Calculated properties

- tetragonal Y4CdPdAg2 in P4/mmm, tetragonal, 1:1 superlattice: LDA (VWN) electronic DOS in a window of about ±0.4 eV centered on the Fermi energy 0.763 states/eV per atom
- hexagonal Ru3Ir in P63/mmc, hexagonal: r²SCAN electronic DOS in a window of about ±0.4 eV centered on the Fermi energy 0.826 states/eV per atom
- orthorhombic YGe3 in Cmcm, orthorhombic: MS2 electronic DOS in a window of about ±0.4 eV centered on the Fermi energy 0.321 states/eV per atom
- TiCo2Al2 in R3m: r²SCAN electronic DOS in a window of about ±0.4 eV centered on the Fermi energy 0.826 states/eV per atom, spin polarization near EF -26.71 %, largest single-site spin moment (m_max) 1.070 Bohr magnetons
- tetragonal Au3InSb2 in I4/mmm, tetragonal: SG4 electronic DOS in a window of about ±0.4 eV centered on the Fermi energy 0.428 states/eV per atom
- YNi2Si2 in P4/nmm: r2SCAN+rVV10 electronic DOS in a window of about ±0.4 eV centered on the Fermi energy 0.486 states/eV per atom
- Zr4RuRh3 in Amm2: MS0 electronic DOS in a window of about ±0.4 eV centered on the Fermi energy 0.451 states/eV per atom
- cubic LiPd4In in F-43m, cubic: r²SCAN electronic DOS in a window of about ±0.4 eV centered on the Fermi energy 0.583 states/eV per atom
- cubic FeIr3 in Pm-3m, cubic: r2SCAN+SOC (remark: not the ground state; doubtful) electronic DOS in a window of about ±0.4 eV centered on the Fermi energy 1.093 states/eV per atom
- monoclinic In4TeS in C2/m, monoclinic, 2:2 superlattice: PBEsol electronic DOS in a window of about ±0.4 eV centered on the Fermi energy 0.332 states/eV per atom
- NbPd3 in Pmmn: SOGGA electronic DOS in a window of about ±0.4 eV centered on the Fermi energy 0.576 states/eV per atom
- monoclinic Ni4In3Sn3 in P2/m, monoclinic, 1:1 superlattice: HSE06 electronic DOS in a window of about ±0.4 eV centered on the Fermi energy 0.297 states/eV per atom
- hexagonal InSb2 in P6/mmm, hexagonal: PBEsol electronic DOS in a window of about ±0.4 eV centered on the Fermi energy 0.506 states/eV per atom
- orthorhombic aluminium in Cmcm, orthorhombic: PBEsol electronic DOS in a window of about ±0.4 eV centered on the Fermi energy 0.411 states/eV per atom
- trigonal MgCdTe2 in P-3m1, trigonal, 3:3 superlattice: SG4 electronic DOS in a window of about ±0.4 eV centered on the Fermi energy 0.161 states/eV per atom
- hexagonal Ir2SnGe in P-6m2, hexagonal, 1:1 superlattice: r²SCAN electronic DOS in a window of about ±0.4 eV centered on the Fermi energy 0.345 states/eV per atom